{"formula": "C4H7I2NS2", "sg": "Cc", "case": "+0.8% strain applied along the [010] axis", "xc": "DFT (r2SCAN)", "remark": "without LO-TO splitting", "highest-frequency Γ mode without LO–TO splitting [cm^-1]": 3157}
{"formula": "WZnSi2", "sg": "I-4m2", "xc": "DFT-PBEsol", "remark": "without LO-TO splitting", "highest-frequency Γ mode without LO–TO splitting [cm^-1]": 292}
{"formula": "Fe4Pt3Ni", "sg": "Pmmm", "xc": "EAM (force field)", "remark": "without LO-TO splitting", "highest-frequency Γ mode without LO–TO splitting [cm^-1]": 259}
{"formula": "ZrGaAl2", "sg": "P4/mmm", "xc": "DFT (LDA)", "remark": "without LO-TO splitting", "highest-frequency Γ mode without LO–TO splitting [cm^-1]": 324}
{"formula": "In4Ga2N3As3", "sg": "P3m1", "xc": "PET-OMat-S (machine-learned potential)", "remark": "without LO-TO splitting", "highest-frequency Γ mode without LO–TO splitting [cm^-1]": 496}
{"formula": "Nb6AgAu3", "sg": "Amm2", "xc": "DFT-PBEsol", "remark": "without LO-TO splitting", "highest-frequency Γ mode without LO–TO splitting [cm^-1]": 247}
{"formula": "Mn2FeCoNi2", "sg": "P3m1", "xc": "PET-OMat-S (machine-learned potential)", "remark": "without LO-TO splitting", "highest-frequency Γ mode without LO–TO splitting [cm^-1]": 264}
{"formula": "NiAu2", "sg": "C2/m", "xc": "DFT-PBEsol", "remark": "without LO-TO splitting", "highest-frequency Γ mode without LO–TO splitting [cm^-1]": 231}
{"formula": "Mo3Co4Sn2", "sg": "P-3m1", "xc": "PET-OMat-S (machine-learned potential)", "remark": "without LO-TO splitting", "highest-frequency Γ mode without LO–TO splitting [cm^-1]": 220}
{"formula": "Cu2CdPbS3Te", "sg": "Cm", "xc": "DFT (r2SCAN)", "remark": "without LO-TO splitting", "highest-frequency Γ mode without LO–TO splitting [cm^-1]": 280}
{"formula": "ordered Hf1.5Zr2.5Zn", "sg": "Amm2", "xc": "PET-OMat-S (machine-learned potential)", "remark": "without LO-TO splitting", "highest-frequency Γ mode without LO–TO splitting [cm^-1]": 186}
{"formula": "PbMg2Se3", "sg": "P21/m", "xc": "PET-OMat-S (machine-learned potential)", "remark": "without LO-TO splitting", "highest-frequency Γ mode without LO–TO splitting [cm^-1]": 271}